DFT results

Formula, System, Theory, Remark, "Core-level In 3d binding-energy shift (relative to its element's mean in the defect-free film, highest of 5 sites where that is In) [eV]", Scatter (1σ) of the core-level In 3d binding-energy shift (over 5 sites where that is In) [eV], "Core-level Zn 2p binding-energy shift (relative to its element's mean in the defect-free film, mean over 5 sites where that is Zn) [eV]", "Core-level Zn 2p binding-energy shift (relative to its element's mean in the defect-free film, lowest of 5 sites where that is Zn) [eV]", "Core-level Zn 2p binding-energy shift (relative to its element's mean in the defect-free film, highest of 5 sites where that is Zn) [eV]", Scatter (1σ) of the core-level Zn 2p binding-energy shift (over 5 sites where that is Zn) [eV]
amorphous InGaZnO4 with a low mass density of 4.75 g cm⁻³, nearest metal to an H on metal at an O vacancy holding two H (charge 0), LAK ΔSCF on r²SCAN geometries, not checked against measurements; a learned potential made the glass, 0.29, 0.17, 0.08, -0.54, 0.46, 0.42